DFT results

At the optB86b-vdW level, a heterostructure of monolayer PtSe2 on polar monolayer CuGaP2Se6 (PtSe2 on the polar layer's Cu-bearing face, √3×√3 on 1×1 cells twisted by 30°, polar layer strained to fit with its dipole pointing at the interface) (remark: not checked against measurements) shows an electrostatic potential step (vacuum above minus below) of 0.287 V.
According to DFT-r2SCAN, a Br_i center in Al3Ni2 (P-3m1) (most stable site, Br replaces Ni and kicks it off its lattice site, Br bonded to 7 Al, displaced Ni off-lattice) has a Bader charge of Br of -1.19 e and a Bader volume of Br of 24.0 Å³.
At the r2SCAN + harmonic transition-state theory level, one additional F atom incorporated in an amorphous Ta36Si14N50 matrix (averaged over the simulated samples, no tunneling contribution) (remark: not checked against measurements; a cell of the glass isn't fully settled; the settled glass's own saddles weren't calculated, which makes the barrier unsure; a most stable site has a host atom moved to another place, and a lower one may have been missed; for H in metallic glasses such barriers are mostly above the measured ones; a learned potential made the glass; may be off by several orders of magnitude) shows a log10 of the diffusivity in m²/s (25 °C) of -53.5, a log10 of the diffusivity in m²/s (100 °C) of -44.1 and a log10 of the diffusivity in m²/s (400 °C) of -27.5.
According to DFT-r2SCAN, C substituting for Si at the C-core vacancy-type Frank partial dislocation in CSi (P63mc) (4H polytype, b = 1/4[0001], ξ along ⟨11-20⟩, faulted (0001) plane, lowest-energy core among those searched, 12.3 Å line length per defect) (remark: this method missed its lab check in Si) has a binding energy to the dislocation (positive if they attract, charge 0) of 2.05 eV.
At the rev-vdW-DF2 level, SiH2Cl2 on Si-terminated CoSi2(111) pre-covered with 4.0 Cp nm⁻² (in-plane cell area 1.49 nm²) (remark: this method missed its lab check on clean surfaces; the layer has a lower arrangement that the search missed; the clean surface's cell may differ in width) shows a change in adsorption energy from the clean surface (positive if weaker) of -0.08 eV.
According to DFT-r2SCAN, a nearest-neighbor O_As–Mg_Ga pair in zincblende AsGa (F-43m) (defect charge 0, Cs point symmetry) has a mean distance from O to 2 Ga neighbours (for the defect's O, 64-site cell, one k-point) of 1.968 Å, a bond length Mg-O (at the defect, 64-site cell, one k-point) of 2.009 Å and a net spin moment of 0 μB.
According to r2SCAN+rVV10//rev-vdW-DF2, the reaction SiH3CH3* → SiH2CH3* + H* on Si-terminated NbSi2(10-12) precovered with 16.9 Nb per nm² (1.53 nm² cell) (remark: the same calculation in rev-vdW-DF2 missed its lab check on clean surfaces' barriers; the surface itself rearranges; the layer rearranges into a lower form than its reference; the layer is metastable; no saddle, as the path falls straight to the products) has an energy of the proposed path's top relative to the gas-phase reactant of -2.40 eV.
According to rev-vdW-DF2, an ordered monolayer of the thiol C4H10S (R-SH → RS* + ½ H2, R = butyl) on bare RuAl(110) surface (coverage 3.99 molecules nm⁻², 1 per surface cell) (remark: r2SCAN+rVV10's magnetism here may be an artefact) has a number of gauche bonds in the tails of 0 per cell, a mean number of bonds to the surface of 2 per molecule and a mean bond length from the molecule's S to the surface's Ru of 2.34 Å.
In experiments on SeZn (F-43m), the defect level above the valence band is 105 meV, or 0.105 eV (for As, acceptor, Se site, approximate). According to DFT-r2SCAN, an As_Se center in cubic SeZn (charge-state-specific ground-state geometry) (remark: not checked against measurements) has a transition level above valence band (0/-1) of 0.29 eV, a pressure coefficient of the transition level's height above the valence band (0/-1) of -3 meV/GPa and a pressure coefficient of the transition level's depth below the conduction band (0/-1) of 69 meV/GPa.
According to HSE06 on r2SCAN geometries, an O atom (bonded to 3 Ga at 1.86 to 1.90 Å) in a-InGaZnO (In:Ga:Zn = 1:4:1) (sample 8, generated by quenching, no defect introduced) (remark: such values missed their lab check; a learned potential made the glass) has a quadrupole coupling C_Q of ¹⁷O of 4.96 MHz.
At the transition-state theory on r2SCAN+rVV10 level, the reaction Ga (second layer) + Si (top layer) → Ga (top layer) + Si (second layer) (direct exchange between the top two layers; the two bonded atoms swap places directly, with no adatom or vacancy to help) on clean Si(001)-2×1, strained by −3.0% in its plane (2.22 nm² cell) (remark: not checked against measurements; the reference surface relaxed to a lower form) shows a log10 of the rate constant of crossing the barrier in s⁻¹ (400 °C) of 6.0, a log10 of the rate constant of crossing the barrier in s⁻¹ (600 °C) of 7.7, a log10 of the rate constant of crossing the barrier in s⁻¹ (800 °C) of 8.8 and a log10 of the rate constant of crossing the barrier in s⁻¹ (1000 °C) of 9.5.
At the DFT-r2SCAN level, an O atom (bonded to 3 In and 1 Zn at 2.01 to 2.17 Å) in amorphous In-Ga-Zn oxide (In:Ga:Zn = 2:3:1) (defect-free, quenched sample 5) (remark: such values missed their lab check; a learned potential made the glass) shows a quadrupole coupling C_Q of ¹⁷O of 0.91 MHz and a field-gradient asymmetry η of 0.66.
According to DD-RSH-CAM, a Mn_Ge center in hexagonal GeO2 has a distance from the Mn atom to its nearest neighbour, O (charge -1) of 1.81 Å, a displacement of the Mn atom from the lattice site (charge -1) of 0.19 Å, a distance from the Mn atom to its nearest neighbour, O (charge -2) of 2.00 Å and a displacement of the Mn atom from the lattice site (charge -2) of 0.19 Å.
At the LAK on r2SCAN geometries level, an O atom (bonded to 2 Ga; 2.84 Å from the defect) at an O vacancy holding two H (charge 0; as two H on metals; the missing O was bonded to 1 In and 2 Ga; nearest metals Ga at 1.6 Å, Ga at 2.1 Å, In at 2.4 Å, Ga at 3.2 Å and Ga at 3.6 Å) in amorphous In-Ga oxide (In:Ga = 1:5) (remark: such values missed their lab check; a learned potential made the glass) shows a quadrupole coupling C_Q of ¹⁷O of -4.50 MHz.
At the ωB97M-V/C-PCM//B3LYP-D4 level, Ta–O bond cleavage in TaO(OH)2-OTaO(OH)2 (Ta2O5 cluster model) by acetic acid in aqueous solution (pathway with the entering group first bound to the metal, at 1 M etchant with 3 more explicit waters) (remark: this method missed its lab check; the change with temperature is unreliable; the metal has fewer neighbors than in many solids, so may react far more easily than its film; the metal may hold too few waters; ωB97M-V's barriers on metals are below measured ones; forms with a further bridge, which can be much lower, were left out) shows a log10 of the Eyring rate per bond in s⁻¹ (80 °C, 1 mol/L of etchant) of 2.5.
At the DFT-HSE06 level, a nearest-neighbor O_i–Zr_Hf pair in ferroelectric orthorhombic HfO2 (charge -1, spin 1/2, about C1 symmetry, nucleus: O with 1 O at 2.00 Å and 4 Hf at 2.07 to 2.88 Å, part of the defect and with the most spin) (remark: this charge is never the stable one; the electron may be partly the host's own) shows an isotropic ¹⁷O hyperfine coupling a of -65.2 MHz, an axial ¹⁷O hyperfine coupling b (A∥ = a + 2b) of -91.1 MHz, a quadrupole coupling eQVzz/h of ¹⁷O of -8.36 MHz, a field-gradient asymmetry η of 0.21, a net spin on the atom (in its Voronoi cell) of 0.554 electrons and a net s spin on the atom (in its PAW sphere) of 0.012 electrons.
According to DFT-r2SCAN, scandium-doped R3m InGaZnO4 with a dopant concentration of 1.4×10²¹ cm⁻³ (11.1% of the indium sites) (layered crystal, Ga and Zn never sharing a layer, neutral dopant supercell, cell not relaxed after doping (undoped r2SCAN lattice), m site) (remark: not checked against measurements; the cell's shape limits the site symmetry) has a mean nearest-neighbor distance of Sc of 2.150 Å, a shortest nearest-neighbor distance of Sc of 2.142 Å, a longest nearest-neighbor distance of Sc of 2.158 Å, a displacement of Sc from the lattice site of 0.02 Å and a mean nearest-neighbor distance of the replaced atom in the undoped host of 2.188 Å.
According to B2GP-PLYP-D3(BJ)//ωB97X-D3(BJ), the gas-phase dissociative ionization e⁻ + Si(NMe2)(OMe)2 → Si(OMe)2 + NMe2⁺ (rearranged) + 2 e⁻ (remark: not checked against measurements) has a thermochemical threshold energy at 0 K of 7.69 eV.
According to HISS + transition-state theory with r2SCAN prefactors, an O vacancy in amorphous In-Ga oxide (In:Ga = 1:2) (180-atom sample no. 3) (remark: a learned potential made the glass; not checked against measurements) has a log10 of the defect's diffusivity in cm²/s (at 100 °C, Fermi level at the conduction band minimum, with trapping at charge 0) of -22.8, a log10 of the defect's diffusivity in cm²/s (at 200 °C, Fermi level at the conduction band minimum, with trapping at charge 0) of -17.9, a log10 of the defect's diffusivity in cm²/s (at 300 °C, Fermi level at the conduction band minimum, with trapping at charge 0) of -14.6 and a log10 of the defect's diffusivity in cm²/s (at 400 °C, Fermi level at the conduction band minimum, with trapping at charge 0) of -12.4.
According to RPBE, Mo replacing Al at the coincidence interface between Al3Sc(111) and Ru(0001) (A = 0.87 nm² per solute, coincidence lattice of 3:13 surface meshes, azimuthal rotation 16.1°, Ru strained by 2.7% and 2.7%) (remark: the same calculation in r2SCAN missed its lab check; an idealized interface, with no sites tried inside the Ru; the conductor would break within itself first) has a Rice-Wang change in the work of separation per solute atom (negative if embrittling) (solute on the Al3Sc fracture surface) of 0.32 eV.
At the DFT-r2SCAN level, polar orthorhombic (Pca21) Hf0.5Zr0.5O2 with Sc on 12.5% of the cation sites and compensating vacancies on 3.12% of the O sites (clamped to the polar phase's (111) plane at 0% biaxial strain, in its own lowest orientation, one quasi-random Hf14Zr14Sc4O62 cell) (remark: not checked against measurements) shows an energy relative to the polar Pca21 film of 0.0 meV per formula unit.
According to HSE06 ΔSCF on r2SCAN geometries, Te on P's site next to a vacancy of P in zinc-blende GaP (F-43m) (charge 0, atom: P with 4 Ga at 2.34 to 2.36 Å, 3.9 Å from the defect) (remark: such values missed their lab check, which had only other elements; one k-point can split like atoms by about 0.3 eV) has a core-level P 2p binding-energy shift (relative to the perfect crystal) of -0.19 eV.
According to DFT-HSE06, a nearest-neighbor H_i–N_O pair in theta-Al2O3 (charge +1, spin 1/2, on the O site with 3 Al at a mean 1.79 Å, about C1 symmetry, nucleus: Al with 3 O at 1.75 to 1.79 Å and 1 N at 1.83 Å, 1.83 Å from the atom with the most spin) (remark: this charge is never the stable one; the isotropic part lacks core polarization) has a principal ²⁷Al hyperfine value (smallest in size) of -32.1 MHz, a principal ²⁷Al hyperfine value (middle in size) of -33.0 MHz and a principal ²⁷Al hyperfine value (largest in size) of -34.9 MHz.
According to DFT-HSE06, P on O's site in cubic Sc2O3 (Ia-3) has a distance from the P atom to its nearest neighbour, O (charge +7) of 1.52 Å and a displacement of the P atom from the lattice site (charge +7) of 2.19 Å.
At the DFT-HSE06 level, BCoRe (Pnma) (remark: not checked against measurements; the lattice has imaginary phonons at 295 K in one or more functionals; this method has a lower state, which isn't used) shows a ballistic conductance per area (across the (111) plane) of 0.570 ×10¹⁵ S/m² and a ballistic conductance per area (mean over all planes) of 0.497 ×10¹⁵ S/m².
At the DFT-r2SCAN level, an O atom (neighbours Zn at 1.97 Å (which has 4 O), In at 2.10 Å (5 O), Zn at 2.10 Å (4 O), In at 2.33 Å (6 O); 1.61 Å from the defect) at an O vacancy (charge +2; the missing O was bonded to 1 In and 2 Zn; nearest metals Zn at 2.0 Å, Zn at 2.1 Å, In at 2.3 Å, Zn at 3.2 Å and In at 3.6 Å) in amorphous In-Zn oxide (In:Zn = 5:1) (remark: not checked against measurements; a learned potential made the glass; without the cell's charged background, about 0.2 eV higher per unit of positive charge; with the core hole its sign may differ) shows an initial-state O 1s binding-energy shift (relative to its element's mean in the defect-free film) of 0.46 eV and an initial-state O 1s binding-energy shift (relative to the same atom without the defect) of 0.83 eV.
At the rev-vdW-DF2 level, the reaction MoCp(CO)2(NO)* → Mo(cyclo[CCHCHCHCH])(CO)2(NO)* + H* on Mo(321) precovered with 1.8 (Cp) per nm² (in-plane cell area 1.67 nm²) shows a C-H distance in the transition state (breaking bond) of 1.52 Å, a magnitude of the transition state's imaginary frequency (rigid slab) of 1136 cm-1, a net Bader charge on the adsorbate in the transition state of -3.94 e and a zero-point correction to the forward barrier of -0.20 eV.
At the LAK with a full core hole on r2SCAN geometries level, an O atom (neighbours Ga at 1.83 Å (which has 4 O), In at 2.07 Å (5 O), In at 2.17 Å (6 O)) in a-InGaZnO (In:Ga:Zn = 3:2:1) (pristine, quenched model 1, 1 eV broadening, energies calibrated against the measured ZnO peak) (remark: such values missed their lab check; a learned potential made the glass) shows an onset of the O K-edge absorption (where the cross-section reaches 0.25 Mb) of 531.81 eV, a centroid of the O K-edge absorption (over 528 to 548 eV) of 538.44 eV, a peak energy of the O K-edge absorption (1st of 4 peaks) of 534.5 eV, a peak energy of the O K-edge absorption (2nd of 4 peaks) of 537.7 eV, a peak energy of the O K-edge absorption (3rd of 4 peaks) of 542.3 eV and a peak energy of the O K-edge absorption (4th of 4 peaks) of 546.8 eV.
At the DFT-r2SCAN level, an In atom (bonded to 4 O at 2.02 to 2.13 Å) in amorphous In2O3 (defect-free, quenched sample 6) (remark: such values missed their lab check, which had only other elements; a learned potential made the glass) shows a quadrupole coupling C_Q of ¹¹⁵In of 176 MHz and a field-gradient asymmetry η of 0.55.
At the r2SCAN + T-matrix level, Hf on B's site in zinc-blende BP (F-43m) (charge +1, Hf relaxed off the site) (remark: not checked against measurements) shows a lowest resonant phonon-scattering frequency (sharp or broad, from the scattering phase shifts) of 2.8 THz.
According to PBEsol ΔSCF on r2SCAN+rVV10 geometries, a C atom (in C6H18HfN3; bonded to 3 H and N; 2.4 Å above the adsorbate-free surface's top heavy atom) of the adsorbed product of the step Hf(NMe2)4 → Hf(NMe2)3* + NMe2* on beta-Ga2O3 (010) (clean surface) (0.73 nm⁻² coverage) (remark: not checked against measurements; the surface is metastable, as it has a lower form; the product may have lower forms) has a core-level C 1s binding-energy shift (relative to C bonded to 3 H and N in gaseous Hf(NMe2)4, a mean over 8 such atoms) of 0.27 eV.
According to r2SCAN on r2SCAN+rVV10 geometries, a free-standing (0001) film of 6 cation layers cut from wurtzite (P63mc) GaN (2×2 cell, with 2 × (Cl⁻ added on the positive face and H⁺ added on the negative face) per 35 Å² cell) (remark: not checked against measurements; unsure, as the film's gap is nearly or fully closed in r2SCAN+rVV10; sensitive to the arrangement of H) has a vacuum level at the polarization's positive face minus that at its negative face of -1.21 eV.